Relaxed structures from a DFT study of these cases:
- H2O adsorbed on a full inhibitor layer of N,N-dimethylaniline (bound by PhNMe2 → C8H10N* + ½ H2; 2.0 per nm²) on bare W(110)
- the reaction C8H10N* + H2O → PhNMe2 + OH* at a full inhibitor layer of N,N-dimethylaniline (bound by PhNMe2 → C8H10N* + ½ H2; 2.0 per nm²) on bare W(110)

They can include metastable forms and reference structures, such as a clean host or a free molecule. Learned potentials proposed many of the starting structures, and made any amorphous part.

A slab (C24H32N3OW84), relaxed in r2SCAN+rVV10 with the first 42 atoms held:
144
Lattice="12.9382 0 0 -5.9863 11.47 0 0 0 27.5" pbc="T T F"
W 3.862 0.273 6
W 11.586 0.819 6
W 6.373 1.365 6
W 1.159 1.912 6
W 8.883 2.458 6
W 3.669 3.004 6
W -1.545 3.55 6
W 6.179 4.096 6
W 0.965 4.643 6
W 8.69 5.189 6
W 3.476 5.735 6
W -1.738 6.281 6
W 5.986 6.827 6
W 0.772 7.374 6
W 8.497 7.92 6
W 3.283 8.466 6
W -1.931 9.012 6
W 5.793 9.558 6
W 0.579 10.104 6
W -4.635 10.651 6
W 3.09 11.197 6
W 0 0 8.235
W 7.724 0.546 8.235
W 2.51 1.092 8.235
W 10.235 1.639 8.235
W 5.021 2.185 8.235
W -0.193 2.731 8.235
W 7.531 3.277 8.235
W 2.317 3.823 8.235
W 10.042 4.37 8.235
W 4.828 4.916 8.235
W -0.386 5.462 8.235
W 7.338 6.008 8.235
W 2.124 6.554 8.235
W -3.09 7.101 8.235
W 4.635 7.647 8.235
W -0.579 8.193 8.235
W 7.145 8.739 8.235
W 1.931 9.285 8.235
W -3.283 9.832 8.235
W 4.441 10.378 8.235
W -0.772 10.924 8.235
W 6.194 4.107 10.449
W 8.684 5.204 10.439
W 3.844 0.267 10.458
W 11.593 0.808 10.491
W 6.357 1.351 10.454
W 1.149 1.888 10.471
W 8.878 2.476 10.45
W 3.658 3.002 10.483
W -1.55 3.54 10.476
W 0.967 4.639 10.482
W 3.476 5.745 10.469
W -1.732 6.291 10.487
W 5.978 6.813 10.476
W 0.786 7.365 10.472
W 8.499 7.93 10.487
W 3.273 8.469 10.488
W -1.913 9.025 10.476
W 5.79 9.55 10.473
W 0.582 10.079 10.474
W -4.639 10.659 10.468
W 3.085 11.208 10.465
W 7.729 0.52 12.612
W 5.086 2.187 12.614
W 7.54 3.274 12.554
W 2.342 3.786 12.626
W -0.427 5.486 12.637
W -3.105 7.112 12.614
W 7.169 8.738 12.616
W 1.849 9.294 12.641
W 2.516 1.076 12.734
W 10.18 1.684 12.664
W -0.183 2.741 12.67
W 10.047 4.39 12.668
W 4.832 4.861 12.697
W 7.345 5.985 12.698
W 2.144 6.502 12.742
W 4.604 7.675 12.728
W -3.278 9.828 12.745
W -0.755 10.968 12.682
W 6.884 11.467 12.725
W -0.623 8.169 12.758
W 4.401 10.36 12.764
C -1.479 4.409 14.498
C 7.69 7.299 14.514
C 9.477 0.544 14.602
C 4.484 0.893 14.562
C 3.357 4.868 14.632
C 11.512 1.921 14.708
H -0.735 5.231 14.703
C 5.506 6.103 14.712
C 0.696 8.683 14.653
C -1.455 9.906 14.728
C 12.36 0.726 14.827
H 5.05 1.81 14.834
N -0.715 3.17 14.808
C 3.367 7.321 14.822
H 7.207 8.25 14.835
C 5.698 10.908 14.829
C -3.601 11.13 14.84
H 8.404 0.501 14.873
C 3.042 0.95 14.864
C 10.093 1.841 14.882
H 2.849 3.941 14.943
C 4.805 4.844 14.871
C 2.586 6.1 14.875
N 6.95 6.081 14.853
C 4.815 7.377 14.883
N -0.745 8.656 14.897
C -2.91 9.85 14.895
C 4.242 10.762 14.877
C -0.733 11.147 14.859
H 8.662 7.259 15.012
H 1.18 9.605 15.015
H 9.483 2.676 15.201
H 1.093 7.828 15.176
H 2.912 8.215 15.222
H -2.227 4.622 15.28
H 6.249 10.109 15.314
H -4.589 11.07 15.262
H 5.252 4.016 15.399
H 0.191 11.219 15.418
H 0.241 0.815 15.531
H 5.258 8.133 15.528
H 2.695 1.696 15.573
H 1.782 6.047 15.608
H -3.338 9.116 15.57
H 3.829 10.054 15.592
H 0.747 4.236 15.829
H 7.227 4.215 15.784
C 7.514 5.257 15.925
H 8.599 5.311 15.861
H -2.187 7.47 15.87
C 0.147 3.341 15.987
C -1.166 7.816 16.023
H 0.823 2.499 16.1
H -0.52 6.942 16.06
H -0.468 3.456 16.886
H 7.177 5.612 16.905
H -1.093 8.373 16.964
H 10.063 2.541 17.068
O 10.025 3.273 17.698
H 9.835 2.86 18.545

A slab (C16H21N2OW84), relaxed in r2SCAN+rVV10 with the first 42 atoms held:
124
Lattice="12.9382 0 0 -5.9863 11.47 0 0 0 27.5" pbc="T T F"
W 3.862 0.273 6
W 11.586 0.819 6
W 6.373 1.365 6
W 1.159 1.912 6
W 8.883 2.458 6
W 3.669 3.004 6
W -1.545 3.55 6
W 6.179 4.096 6
W 0.965 4.643 6
W 8.69 5.189 6
W 3.476 5.735 6
W -1.738 6.281 6
W 5.986 6.827 6
W 0.772 7.374 6
W 8.497 7.92 6
W 3.283 8.466 6
W -1.931 9.012 6
W 5.793 9.558 6
W 0.579 10.104 6
W -4.635 10.651 6
W 3.09 11.197 6
W 0 0 8.235
W 7.724 0.546 8.235
W 2.51 1.092 8.235
W 10.235 1.639 8.235
W 5.021 2.185 8.235
W -0.193 2.731 8.235
W 7.531 3.277 8.235
W 2.317 3.823 8.235
W 10.042 4.37 8.235
W 4.828 4.916 8.235
W -0.386 5.462 8.235
W 7.338 6.008 8.235
W 2.124 6.554 8.235
W -3.09 7.101 8.235
W 4.635 7.647 8.235
W -0.579 8.193 8.235
W 7.145 8.739 8.235
W 1.931 9.285 8.235
W -3.283 9.832 8.235
W 4.441 10.378 8.235
W -0.772 10.924 8.235
W 6.198 4.109 10.441
W 3.847 0.268 10.453
W 11.589 0.816 10.481
W 6.366 1.358 10.456
W 1.15 1.91 10.456
W 8.895 2.467 10.467
W 3.66 3.007 10.477
W -1.549 3.541 10.475
W 0.969 4.652 10.476
W 8.705 5.202 10.485
W 3.478 5.746 10.462
W -1.735 6.296 10.5
W 5.983 6.816 10.477
W 0.782 7.382 10.451
W 8.495 7.934 10.49
W 3.262 8.463 10.473
W -1.926 9.019 10.485
W 5.773 9.547 10.474
W 0.579 10.085 10.484
W -4.643 10.659 10.472
W 3.089 11.198 10.473
W 7.755 0.562 12.616
W 5.083 2.2 12.6
W -0.188 2.727 12.629
W 7.56 3.273 12.585
W 2.31 3.782 12.632
W -0.314 5.428 12.574
W 4.431 10.403 12.628
W 6.946 11.448 12.614
W 2.497 1.098 12.733
W 10.248 1.663 12.656
W 10.015 4.336 12.712
W 4.817 4.883 12.684
W 7.294 6.01 12.681
W 2.162 6.534 12.727
W -3.034 7.06 12.688
W 4.589 7.706 12.729
W 7.155 8.743 12.651
W 1.874 9.342 12.652
W -0.773 10.984 12.681
W -0.576 8.178 12.764
W -3.28 9.803 12.751
O -2.798 5.68 14.366
C 7.582 7.357 14.539
C 4.423 0.938 14.56
C 3.284 4.917 14.612
H -1.903 5.736 14.728
C 5.434 6.133 14.709
C 0.62 8.738 14.664
C -1.543 9.958 14.729
H 4.991 1.851 14.833
N 6.874 6.116 14.848
C -3.695 11.209 14.827
C 2.985 1.003 14.866
H 2.754 3.999 14.92
C 4.73 4.877 14.854
C 2.528 6.149 14.875
C 3.304 7.363 14.869
C 4.747 7.404 14.893
H 7.077 8.29 14.882
N -0.819 8.707 14.904
C -3.008 9.912 14.895
C -0.8 11.188 14.85
H 8.553 7.318 15.027
H 1.112 9.666 14.993
H 1.022 7.894 15.201
H -4.71 11.199 15.218
H 2.857 8.263 15.264
H 5.168 4.046 15.385
H 0.115 11.257 15.425
H 2.607 1.783 15.515
H 1.663 6.069 15.529
H 5.209 8.178 15.495
H -3.441 9.188 15.576
H 7.142 4.255 15.784
C 7.422 5.296 15.936
H 8.506 5.357 15.89
H -0.633 6.971 16.043
H -2.265 7.65 16.017
C -1.207 7.897 16.065
H 7.047 5.652 16.901
H -0.993 8.439 16.993

A slab (C16H21N2OW84), relaxed in r2SCAN+rVV10 with the first 42 atoms held:
124
Lattice="12.9382 0 0 -5.9863 11.47 0 0 0 27.5" pbc="T T F"
W 3.862 0.273 6
W 11.586 0.819 6
W 6.373 1.366 6
W 1.159 1.912 6
W 8.883 2.458 6
W 3.669 3.004 6
W -1.545 3.55 6
W 6.18 4.096 6
W 0.966 4.643 6
W 8.69 5.189 6
W 3.476 5.735 6
W -1.738 6.281 6
W 5.986 6.827 6
W 0.772 7.374 6
W 8.497 7.92 6
W 3.283 8.466 6
W -1.931 9.012 6
W 5.793 9.558 6
W 0.579 10.104 6
W -4.635 10.651 6
W 3.09 11.197 6
W 0 0 8.235
W 7.724 0.546 8.235
W 2.51 1.092 8.235
W 10.235 1.639 8.235
W 5.021 2.185 8.235
W -0.193 2.731 8.235
W 7.531 3.277 8.235
W 2.317 3.823 8.235
W 10.042 4.37 8.235
W 4.828 4.916 8.235
W -0.386 5.462 8.235
W 7.338 6.008 8.235
W 2.124 6.554 8.235
W -3.09 7.1 8.235
W 4.635 7.647 8.235
W -0.579 8.193 8.235
W 7.145 8.739 8.235
W 1.931 9.285 8.235
W -3.283 9.832 8.235
W 4.442 10.378 8.235
W -0.772 10.924 8.235
W 6.199 4.111 10.449
W 3.847 0.276 10.45
W 11.585 0.811 10.467
W 6.372 1.362 10.458
W 1.152 1.915 10.458
W 8.895 2.468 10.471
W 3.665 3.011 10.479
W -1.542 3.553 10.482
W 0.973 4.661 10.479
W 8.694 5.188 10.464
W 3.476 5.747 10.468
W -1.726 6.29 10.5
W 5.981 6.813 10.478
W 0.775 7.367 10.472
W 8.498 7.925 10.486
W 3.256 8.458 10.478
W -1.921 9.032 10.467
W 5.774 9.54 10.471
W 0.579 10.086 10.482
W -4.644 10.662 10.469
W 3.087 11.192 10.471
W 7.758 0.556 12.614
W 5.092 2.198 12.606
W -0.16 2.678 12.587
W 7.579 3.258 12.596
W 2.313 3.79 12.632
W -3.126 7.121 12.576
W 7.142 8.748 12.648
W 4.428 10.398 12.621
W 6.944 11.44 12.618
W 2.507 1.102 12.733
W 10.271 1.644 12.651
W 10.066 4.333 12.698
W 4.826 4.884 12.687
W -0.407 5.464 12.701
W 7.336 5.996 12.706
W 2.136 6.515 12.732
W 4.598 7.694 12.733
W -0.627 8.184 12.741
W 1.864 9.332 12.654
W -0.774 10.988 12.679
W -3.29 9.846 12.753
O -1.644 4.936 14.396
C 7.641 7.327 14.532
C 4.446 0.932 14.575
C 3.309 4.903 14.621
C 5.461 6.125 14.726
C 0.601 8.707 14.655
C -1.551 9.946 14.726
H -1.381 4.105 14.817
H 7.149 8.28 14.849
C -3.687 11.223 14.831
C 3.008 1.009 14.869
H 5.026 1.835 14.853
H 2.785 3.983 14.931
C 4.756 4.868 14.862
C 2.542 6.133 14.878
N 6.906 6.103 14.857
C 3.32 7.351 14.854
C 4.768 7.396 14.895
N -0.843 8.684 14.872
C -3.016 9.918 14.898
C -0.796 11.169 14.852
H 8.606 7.291 15.039
H 1.092 9.627 15.004
H 0.993 7.851 15.183
H 2.869 8.25 15.249
H -4.702 11.224 15.221
H 5.196 4.033 15.385
H 0.128 11.222 15.413
H 2.633 1.796 15.512
H 5.224 8.173 15.5
H 1.702 6.053 15.564
H -3.454 9.199 15.581
H 7.17 4.234 15.782
H 8.57 5.291 15.8
H -2.33 7.55 15.833
C 7.486 5.268 15.912
H -0.723 6.866 15.883
C -1.278 7.797 15.958
H 7.19 5.637 16.9
H -1.114 8.276 16.929
